Simulation summary

compound  case  method  electron affinity [eV]
scheelite SrWO₄  (101) face, 14.8 Å film  HISS  0.76